{"compound": "(010) NiCuAl surface", "space_group": "Cmcm, No. 63", "system": "11.7 Å film", "method": "GGA-PBEsol", "surface energy [J/m2]": 2.16}
{"compound": "(111) CrRh₃ surface", "space_group": "Pm3̄m, No. 221", "system": "6.5 Å film", "method": "LDA", "remark": "doubtful: it includes the strain energy of another functional's geometry", "surface energy [J/m2]": 2.80}
{"compound": "(110) Ti₂NiAu surface", "space_group": "P4mm, No. 99", "system": "6.7 Å film", "method": "BEEF-vdW", "remark": "doubtful: it includes the strain energy of another functional's geometry", "surface energy [J/m2]": 1.61}
{"compound": "(001) Mo₂Ge₃ surface", "space_group": "C2/m, No. 12", "system": "8.0 Å film", "method": "r²SCAN", "surface energy [J/m2]": 1.61}
{"compound": "MgCd3Zn2S6", "space_group": "P31m", "system": "(10-10) surface, 17.9 Å film", "method": "vdW-DF-cx", "remark": "doubtful: it includes the strain energy of another functional's geometry", "surface energy [J/m2]": 0.53}
{"compound": "(110) Ti₃MoCu₂ surface", "space_group": "P4/mmm, No. 123", "system": "8.9 Å film", "method": "SevenNet-0 (machine-learned potential)", "surface energy [J/m2]": 1.56}
{"compound": "Mg2SiO4", "space_group": "Fddd", "system": "(001) surface, 8.1 Å film", "method": "HISS", "remark": "doubtful: it includes the strain energy of another functional's geometry", "surface energy [J/m2]": 1.26}
{"compound": "(101̄0) Pd₂Sn surface", "space_group": "P6̄2m, No. 189", "system": "19.2 Å film", "method": "HSE", "remark": "doubtful: it includes the strain energy of another functional's geometry", "surface energy [J/m2]": 1.32}
{"compound": "(101) ScZr₄Co₅ surface", "space_group": "P4/mmm, No. 123", "system": "9.2 Å film", "method": "HSE", "remark": "doubtful: it includes the strain energy of another functional's geometry", "surface energy [J/m2]": 2.34}
{"compound": "(0001) ordered Ga₀.₅Al₀.₅P surface", "space_group": "R3̄m, No. 166", "system": "12.9 Å film", "method": "HSE", "remark": "doubtful: it includes the strain energy of another functional's geometry", "surface energy [J/m2]": 1.72}
{"compound": "Cs2HfCl4Br2", "space_group": "C2/m", "system": "(110) surface, 12.7 Å film", "method": "TM", "remark": "doubtful: it includes the strain energy of another functional's geometry", "surface energy [J/m2]": 0.14}
{"compound": "(100) VCr₇ surface", "space_group": "I4/mmm, No. 139", "system": "10.0 Å film", "method": "r2SCAN+rVV10", "surface energy [J/m2]": 3.86}
{"compound": "(112̄0) LuScO₂ surface", "space_group": "R3̄m, No. 166", "system": "5.2 Å film", "method": "GGA-PBEsol", "surface energy [J/m2]": 1.27}
{"compound": "(100) PtNi₄Cu₄ surface", "space_group": "I4/mmm, No. 139", "system": "7.6 Å film", "method": "GGA-PBEsol", "surface energy [J/m2]": 2.37}
{"compound": "(100) ordered In₀.₅Ga₀.₅P₀.₅As₀.₅ surface", "space_group": "Pmm2, No. 25", "system": "10.1 Å film", "method": "optPBE-vdW", "remark": "doubtful: it includes the strain energy of another functional's geometry", "surface energy [J/m2]": 0.65}
{"compound": "IrRh2In4", "space_group": "R-3m", "system": "(10-11) surface, 7.7 Å film", "method": "MACE-MPA-0 (machine-learned potential)", "surface energy [J/m2]": 1.08}
{"compound": "(010) YbBr₂ surface", "space_group": "Pnnm, No. 58", "system": "10.2 Å film", "method": "HSE", "surface energy [J/m2]": 0.23}
{"compound": "(110) Ti₄Ta₄W₃ surface", "space_group": "C2/m, No. 12", "system": "13.4 Å film", "method": "EAM (force field)", "surface energy [J/m2]": 2.06}
{"compound": "Au2Cu3Al2", "space_group": "C2/m", "system": "(001) surface, 18.9 Å film", "method": "r2SCAN+SOC", "remark": "doubtful: it includes the strain energy of another functional's geometry", "surface energy [J/m2]": 1.26}
{"compound": "(100) Zr₂PtGe₂ surface", "space_group": "P4/mbm, No. 127", "system": "13.1 Å film", "method": "optB88-vdW", "remark": "doubtful: it includes the strain energy of another functional's geometry", "surface energy [J/m2]": 1.56}
{"compound": "(110) Sc₅Co₄Sn surface", "space_group": "P4/mmm, No. 123", "system": "6.5 Å film", "method": "GGA-PBEsol", "surface energy [J/m2]": 1.66}
{"compound": "(100) AgSnBi surface", "space_group": "I4mm, No. 107", "system": "5.0 Å film", "method": "r²SCAN", "remark": "doubtful: it includes the strain energy of another functional's geometry", "surface energy [J/m2]": 0.43}
{"compound": "(100) SrTiIr surface", "space_group": "P4/nmm, No. 129", "system": "4.3 Å film", "method": "SCAN+rVV10", "remark": "doubtful: it includes the strain energy of another functional's geometry", "surface energy [J/m2]": 1.23}
{"compound": "(101̄1) ilmenite-type MgGeO₃ surface", "space_group": "R3̄, No. 148", "system": "4.1 Å film", "method": "GGA-PBEsol", "surface energy [J/m2]": 1.20}
{"compound": "(010) SnBiSe₃ surface", "space_group": "P2₁/m, No. 11", "system": "4.0 Å film", "method": "HSE", "remark": "doubtful: it includes the strain energy of another functional's geometry", "surface energy [J/m2]": 0.20}
{"compound": "(010) CaAuZn₂ surface", "space_group": "Cmcm, No. 63", "system": "9.9 Å film", "method": "BEEF-vdW", "remark": "doubtful: it includes the strain energy of another functional's geometry", "surface energy [J/m2]": 0.73}
{"compound": "HfGeO4", "space_group": "P-421m", "system": "(100) surface, 4.6 Å film", "method": "r²SCAN", "surface energy [J/m2]": 1.20}
{"compound": "(010) IrSb₂ surface", "space_group": "P2₁/c, No. 14", "system": "6.6 Å film", "method": "HSE", "remark": "doubtful: it includes the strain energy of another functional's geometry", "surface energy [J/m2]": 1.19}
{"compound": "(100) ordered Ba₀.₅Sr₀.₅Au₂ surface", "space_group": "Immm, No. 71", "system": "4.7 Å film", "method": "r²SCAN", "surface energy [J/m2]": 0.70}
{"compound": "(110) RuCuGa₂ surface", "space_group": "P4/mmm, No. 123", "system": "4.4 Å film", "method": "SevenNet-l3i5 (machine-learned potential)", "surface energy [J/m2]": 1.08}
{"compound": "(001) LaZnAl surface", "space_group": "C2/m, No. 12", "system": "10.9 Å film", "method": "LDA", "remark": "doubtful: it includes the strain energy of another functional's geometry", "surface energy [J/m2]": 0.93}
{"compound": "V2WRh", "space_group": "P4/mmm", "system": "(110) surface, 4.3 Å film", "method": "HSE", "remark": "doubtful: it includes the strain energy of another functional's geometry", "surface energy [J/m2]": 2.56}